First-principles data

Calculations on RhAg2RbF6 in R-3 (+0.8% biaxial strain in the (11-20) plane) with r²SCAN (remark: without LO-TO splitting) yield a highest zone-center phonon of 515 cm-1.

Calculations on Ge5Si2C in Cmm2 (at 16 GPa) with DFT-LDA (remark: without LO-TO splitting) yield a highest zone-center phonon of 712 cm-1.

Calculations on K2PtSb2 in Cmcm with r²SCAN (remark: without LO-TO splitting) yield a highest zone-center phonon of 211 cm-1.

Calculations on NiRh3Ca2 in R-3m (+1% uniaxial strain along [1-100]) with GGA-PBEsol (remark: without LO-TO splitting) yield a highest zone-center phonon of 266 cm-1.

Calculations on MoVTi2N2 in Imm2 (-3% uniaxial strain along [001], other dimensions held) with MACE-MPA-0 (machine-learned potential) (remark: without LO-TO splitting) yield a highest zone-center phonon of 608 cm-1.

Calculations on Ag5ZrO3 in P31m with SevenNet-0 (machine-learned potential) (remark: without LO-TO splitting) yield a highest zone-center phonon of 641 cm-1.

Calculations on LiIr2Zr in P4/mmm with MACE-MPA-0 (machine-learned potential) (remark: without LO-TO splitting) yield a highest zone-center phonon of 425 cm-1.

With GGA-PBEsol, we obtain for Na2GeN2 in I4/mmm (remark: without LO-TO splitting) a highest zone-center phonon of 956 cm-1.

Calculations on ordered Cd0.5Zn0.5SiSb0.5P1.5 in P1 (at 8 GPa) with HSE (remark: without LO-TO splitting) yield a highest zone-center phonon of 542 cm-1.

With r²SCAN, we obtain for Ga4Mn in Pnnm (remark: not the ground state; doubtful: it relaxed to a cell whose proportions differ from the given one's by over 8%; without LO-TO splitting) a highest zone-center phonon of 257 cm-1.

With Stillinger-Weber (force field), we obtain for ordered Hg0.2Zn0.8Te in Imm2 (remark: without LO-TO splitting) a highest zone-center phonon of 275 cm-1.

Calculations on AlGaNP in P3m1 (+3% uniaxial strain along [0001]) with r²SCAN (remark: without LO-TO splitting) yield a highest zone-center phonon of 643 cm-1.